Calculated properties

Crystal  Case  Method  Remark  Energy relative to the polar orthorhombic Pca2_1 film [meV per formula unit]
polar orthorhombic (Pca21) Hf0.5Zr0.5O2 with Ti on 6.25% of the cation sites  clamped to the polar phase's (001) plane at -3% biaxial strain, in its own lowest orientation, one quasi-random Hf15Zr15Ti2O64 cell  r2SCAN  not checked against measurements  -56.5
Mg-doped antipolar orthorhombic Pbca ZrO₂ with 3.12% Mg on the cation sites and 1.56% charge-compensating O vacancies on the O sites  epitaxially strained to the (111) plane of the polar phase at +3% biaxial strain, in its own lowest-energy orientation, single Zr₃₁MgO₆₃ SQS  HSE06 on r2SCAN+rVV10 geometries  not checked against measurements; the polar phase is strongly distorted  19.7
polar Pca2₁ phase of ZrO₂ with 6.25 cat.% Ce  epitaxially strained to the (001) plane of the polar phase at -1% biaxial strain, in its own lowest-energy orientation, single Zr₃₀Ce₂O₆₄ SQS  LDA  not checked against measurements  0.0
polar orthorhombic (Pca21) Hf0.5Zr0.5O2 with Y on 6.25% of the cation sites and compensating vacancies on 1.56% of the O sites  clamped to the polar phase's (001) plane at 0% biaxial strain, in its own lowest orientation, one quasi-random Hf15Zr15Y2O63 cell  r2SCAN  not checked against measurements  0.0
o-Hf₀.₅Zr₀.₅O₂ (Pca2₁, polar)  epitaxially strained to the (111) plane of the polar phase at +3% biaxial strain, in its own lowest-energy orientation, single Hf₁₆Zr₁₆O₆₄ SQS  PBEsol  not checked against measurements  0.0
polar orthorhombic (Pca21) HfO2 with Ce on 6.25% of the cation sites  clamped to the polar phase's (001) plane at 0% biaxial strain, in its own lowest orientation, one quasi-random Hf30Ce2O64 cell  r2SCAN+rVV10  not checked against measurements  0.0
P21/c monoclinic phase of Hf₀.₅Zr₀.₅O₂ with Gd dopants at 6.25% of cation sites and charge-neutralizing O vacancies at 1.56% of sites  epitaxially strained to the (001) plane of the polar phase at -1% biaxial strain, in its own lowest-energy orientation, single Hf₁₅Zr₁₅Gd₂O₆₃ SQS  HSE06 on r2SCAN+rVV10 geometries  not checked against measurements  -36.4
antipolar orthorhombic (Pbca) HfO2 with Ti on 6.25% of the cation sites  clamped to the polar phase's (111) plane at 0% biaxial strain, in its own lowest orientation, one quasi-random Hf30Ti2O64 cell  r2SCAN  not checked against measurements  -11.4
P21/c monoclinic phase of Hf₀.₅Zr₀.₅O₂ with Mg dopants at 3.12% of cation sites and charge-neutralizing O vacancies at 1.56% of sites  epitaxially strained to the (001) plane of the polar phase at -1% biaxial strain, in its own lowest-energy orientation, single Zr₁₆Hf₁₅MgO₆₃ SQS  PBEsol  not checked against measurements  -44.1
Sc-doped antipolar orthorhombic Pbca Hf₀.₅Zr₀.₅O₂ with 6.25% Sc on the cation sites and 1.56% charge-compensating O vacancies on the O sites  epitaxially strained to the (111) plane of the polar phase at +1% biaxial strain, in its own lowest-energy orientation, single Hf₁₅Zr₁₅Sc₂O₆₃ SQS  r2SCAN+rVV10  not checked against measurements  -10.8
o-HfO₂ (Pca2₁, polar)  pinned to the (111) surface mesh of the polar phase at 0% biaxial strain, own lowest-energy film orientation  r2SCAN+rVV10  not checked against measurements  0.0
polar orthorhombic (Pca21) HfO2 with Ba on 3.12% of the cation sites and compensating vacancies on 1.56% of the O sites  clamped to the polar phase's (111) plane at -1% biaxial strain, in its own lowest orientation, one quasi-random Hf31BaO63 cell  r2SCAN  not checked against measurements  0.0
polar Pca2₁ phase of ZrO₂ with 6.25 cat.% Ti  epitaxially strained to the (001) plane of the polar phase at 0% biaxial strain, in its own lowest-energy orientation, single Zr₃₀Ti₂O₆₄ SQS  HSE06 on r2SCAN+rVV10 geometries  not checked against measurements  0.0
La-doped antipolar orthorhombic Pbca Hf₀.₅Zr₀.₅O₂ with 6.25% La on the cation sites and 1.56% charge-compensating O vacancies on the O sites  epitaxially strained to the (111) plane of the polar phase at -2% biaxial strain, in its own lowest-energy orientation, single Hf₁₅Zr₁₅La₂O₆₃ SQS  r2SCAN+rVV10  not checked against measurements  -7.3
polar orthorhombic (Pca21) HfO2 with Ca on 3.12% of the cation sites and compensating vacancies on 1.56% of the O sites  clamped to the polar phase's (001) plane at -1% biaxial strain, in its own lowest orientation, one quasi-random Hf31CaO63 cell  LDA  not checked against measurements  0.0
monoclinic (P21/c) HfO2 with Si on 6.25% of the cation sites  clamped to the polar phase's (001) plane at -3% biaxial strain, in its own lowest orientation, one quasi-random Hf30Si2O64 cell  r2SCAN  not checked against measurements  -48.2